Compound, Symmetry, Functional, net magnetic moment μ [Bohr magnetons per atom]
Mo2(PO4)(P2O7), C2, r²SCAN+U, 0.00